PBEsol run on copper (#225), Cu-site Ag impurity at the edge dislocation (b = 1/2⟨110⟩), Burgers vector 1/2⟨110⟩, line along ⟨112⟩, glide plane (111), one defect per 8.7 Å of line (remark: the same calculation in r2SCAN missed its lab check) finished: binding energy to the dislocation (positive if they attract) = 0.28 eV
HSE06-D3(BJ)//r2SCAN+rVV10 run on β-Si3N4(0001) surface with 6.0 NH2/nm² and 6.0 NH/nm², reaction N-AlEt2* + NH3 → N-AlEt(NH2)* + C2H6 (co-reactant's ligand exchange; following N-H* + AlEt3 → N-AlEt2* + C2H6; the grafted Al is bonded to one N and two NH2 of the surface), 1.50 nm² cell (remark: not checked against measurements) finished: adsorption energy before reaction (negative if bound) = -0.34 eV, reaction energy (from the separated reactants to the separated products) = -0.94 eV, reaction energy (from the separated reactants to the separated products, at the best site found) = -1.18 eV, reaction energy (from the separated reactants to the adsorbed products, before desorption) = -1.20 eV, desorption energy of the gaseous product = 0.26 eV
RPBE//rev-vdW-DF2 run on reaction 1/2 [CoCl2]2(g) + 3/2 Si2H6(g) → CoSi2(s) + SiCl2(g) + 9/2 H2(g) (remark: this method missed its lab check, putting depositions too far uphill) finished: electronic reaction energy = -1.92 eV, reaction free energy with each gas at 1 bar (200 °C) = -3.73 eV, reaction free energy with each gas at 1 bar (300 °C) = -4.06 eV, reaction free energy with each gas at 1 bar (400 °C) = -4.40 eV
r2SCAN+rVV10 run on polar orthorhombic (Pca21) HfO2 with Te on 3.12% of the cation sites, stress-free, one quasi-random Hf31TeO64 cell (remark: not checked against measurements) finished: mean optical permittivity = 4.81